With r2SCAN+rVV10, we obtain for Cl2 adsorbed on Si(100)-(2×1), with one Cl on each dimer atom (coverage 0.85 per nm², reacted: split into 2 × Cl (on Si), 1 Cl-Cl bond opened) (remark: not checked against measurements; other products may be lower) a reactive adsorption energy from the gas (negative if exothermic) of -1.62 eV. With rev-vdW-DF2, we obtain for the elementary step SiClF* + * → SiCl* + F* on CoSi₂(111) with Si termination a r(F···Si) of the scissile bond in the transition structure of 2.37 Å, a magnitude of the imaginary frequency at the transition state in the rigid-slab approximation of 128 1/cm, a transition-state net Bader charge of the adsorbate of -0.51 e and a ΔZPE‡ (forward) of -0.03 eV. With ωB97M-V//ωB97X-D3(BJ), we obtain for the homogeneous gas-phase protolytic reaction between Co(CH₂CHCH₂)(CO)₃ and CH₃OH producing Co(CH₃O)(CO)₃ and CH₃CHCH₂ a κ_Eckart at 100 °C for the highest TS on the triplet path of 2, a κ_Eckart at 200 °C for the highest TS on the triplet path of 1.5, a κ_Eckart at 300 °C for the highest TS on the triplet path of 1.3 and a κ_Eckart at 400 °C for the highest TS on the triplet path of 1.2. Calculations on a C3≡Si• dangling bond near the Al₂O₃/4H-SiC(0001) interface (0.8 Å into the 4H-SiC from interface 1, the Si face, (0001), of 4H-SiC against Al2O3, total charge 0, reaction: Si• + H2 → Si-H + H) with r2SCAN + harmonic transition-state theory (remark: one path at one site in one model; only H's modes are counted; no tunnelling; the same calculation in HSE06 missed its lab check) yield a kf,H/kf,D at 125 °C of 4.4 and a kf,H/kf,D at 400 °C of 2.8. Calculations on a F interstitial defect complexed with a H interstitial defect (Fᵢ–Hᵢ) in bixbyite indium oxide (charge state 0) with r2SCAN yield a Bader charge of one O atom 0.9 Å from the defect center of -1.31 e, a Bader charge of one In atom 1.6 Å from the defect center of 1.99 e, a Bader charge of one In atom 2.4 Å from the defect center of 1.93 e, a Bader charge of one O atom 2.6 Å from the defect center of -1.28 e, a Bader charge of one In atom 2.8 Å from the defect center of 1.93 e and a Bader charge of one O atom 2.9 Å from the defect center of -1.30 e. Calculations on gaseous CoFCl2 (name: dichlorofluorocobalt) with CCSD(T)//ωB97X-D3(BJ) (remark: not checked against measurements; not a one-electron transition, so may not be a spectrum's first strong band) yield an anion VDE of 4.81 eV. With r2SCAN, we obtain for amorphous TiN with one added Zr atom (initially placed in the largest voids and relaxed, averaged over sites) (remark: this method missed its lab check; a learned potential made the glass; the glass settled further at some sites; single hops understate the barrier to diffusion) an Em of the easiest single hop of 2.33 eV and a formation energy of the saddle-point configuration of the lowest-barrier hop, with μ_Zr = E(bulk Zr) of 1.11 eV. With HSE06 (partly with r2SCAN force constants) + T-matrix and Boltzmann transport, we obtain for Y on a lattice site (Y_Ge) in diamond-cubic germanium (charge state -1, off-center Y, free-carrier scattering neglected, defect concentration 1×10²⁰ cm⁻³) (remark: the same calculation in r2SCAN missed its lab check on dopants that give free carriers; from a small supercell, whose images affect the defect strongly; rough, as an atom is too loosely held to be harmonic) a drop in κ_lat at T = 300 K of 65 % and an extra thermal resistivity at T = 300 K of 28 m K/kW.